Computed values

* reaction Rh(CH3C(O)CHC(CH2)O)(acac)* → Rh(acac)* + CH3C(O)CHC(CH2)O* on Rh(111) precovered with 2.5 I per nm², 1.57 nm² cell, acac: acetylacetonate: rev-vdW-DF2 (remark: DFT didn't follow the whole path) Rh-O distance in the transition state (breaking bond) 3.28 Å, magnitude of the transition state's imaginary frequency (rigid slab) 110 cm-1, net Bader charge on the adsorbate in the transition state -0.87 e, zero-point correction to the forward barrier -0.07 eV